Computed values

Task: estimate the PBE+D3(BJ) result for neutral antisite selenium on the tungsten sublattice (Se_W) in ordered W0.5Mo0.5Se2 (P-6m2, no. 187) (24-atom cell, from the pure elements).
Answer: ΔEf 4.79 eV

Task: estimate the PBEsol result for a neutral sulfur vacancy (V_S) (site 2 of 5) in Zn6S5Se (P3m1, no. 156) (36-atom cell, from the pure elements).
Answer: ΔEf 3.65 eV